{"compound": "monoclinic hafnium oxide", "system": "molybdenum interstitial, overall spin moment 0 μB when the defect charge is +6, 1 μB when it is +5", "method": "HISS", "remark": "an unsure charge correction; the host itself traps this carrier about as well; this method missed its lab check", "(+6/+5) charge transition level above the VBM [eV]": 0.50, "(+6/+5) charge transition level below the CBM [eV]": 6.08}